First-principles data

Formula & Space group & System & lab value & Theory & Calculated energy band gap [eV] \\
\hline
rock-salt MgS & Fm-3m & (110) surface, 9.2 Å film & - & HSE06@PBE & 2.48 \\
monoclinic indium monoselenide & No. 12 & - & InSe (γ, R3m): band gap = 1.29 eV & PBE+D3(BJ) & 0.59 \\